amorphous InGaZnO4 of low density (5.53 g/cm³), O atom (neighbours Zn at 1.87 Å (which has 4 O), In at 2.05 Å (4 O), In at 2.10 Å (3 O); 2.97 Å from the defect) at an O vacancy holding one H (charge 0; as H on metal; the missing O was bonded to 1 In, 1 Ga and 2 Zn; nearest metals Ga at 1.9 Å, Zn at 2.0 Å, In at 2.2 Å, Zn at 2.7 Å and Ga at 3.5 Å) / DFT-r2SCAN (remark: a learned potential made the glass; it may ionize in a larger cell; this form is never the stable one in HSE06) / spin-up minus spin-down s-electron count in the atomic PAW sphere: 0.007 electrons / spin-up minus spin-down p occupancy of the atom's PAW sphere: 0.048 electrons